Simulation summary

According to r2SCAN, NiSmGe3 (Cmmm, no. 65) (remark: metallic, and in good metals electrons carry most of the heat) has an electronic thermal conductivity by Wiedemann Franz at 300 K of 25 W/(m K), a bulk over shear modulus of 1.46, a longitudinal sound speed of 5.10 km/s, a transverse sound speed of 3.05 km/s, a mean sound speed of 3.38 km/s, a Debye temperature of 382 K and a minimum lattice thermal conductivity of 0.90 W/(m K).
According to r²SCAN+rVV10, C19H24N4O2 (P1) has a formation energy of -0.18 eV/atom.